Computed values

The reaction O-H* + SiMeCl3 → O-SiMeCl2* + HCl (first ligand exchange) on (0001) surface of α-Al2O3, hydroxylated with 15.3 bridging OH per nm² (1.37 nm² cell) was studied in transition-state theory on HSE06-D3(BJ)//r²SCAN+rVV10 (remark: r2SCAN+rVV10 missed its lab check on barriers), where its log10 of the rate constant (s⁻¹) for reaction from the adsorbed state at 300 °C equals 3.5 and its log10 of the rate constant (s⁻¹) for reaction from the adsorbed state at 400 °C equals 4.8.
Within DD-RSH-CAM, H on O's site in HfO2 [Pca21] (on the 4a site with 4 Hf + 3 O neighbours at a mean 2.33 Å) (remark: this charge state isn't settled) is found to have a d_min(H–Hf), q = -4 of 1.94 Å, an off-center displacement of H (charge state -4) of 1.49 Å, a d_min(H–Hf), q = -5 of 1.95 Å and an off-center displacement of H (charge state -5) of 1.46 Å.
The band of the bend of OH bonded to three La (one mode per cell) at the reacting site after the step O-H* + SiMe3(NMe2) → O-SiMe3* + HNMe2 on hydroxyl-terminated hexagonal La2O3(0001) with a surface OH density of 10.0 nm⁻² (1.2 nm² cell) was studied in r²SCAN+rVV10 (remark: not checked against measurements; one of several forms of this termination; the product may have lower forms), where its per-cell infrared absorption intensity for light polarized normal to the surface equals 3.2 km/mol.
gaseous IrCp(vtms)(CO) (name: carbonyl(cyclopentadienyl)(vinyltrimethylsilane)iridium) was studied in ωB97X-D3(BJ), where its shortest Ir–C bond length (central atom to ligand) equals 1.837 Å, its longest centre–ligand distance r_max(Ir–C) equals 2.305 Å, its C–Ir–Cp(centroid) angle equals 134 degrees, its C-Ir-vtms angle equals 89 degrees and its Cp-Ir-vtms angle equals 137 degrees.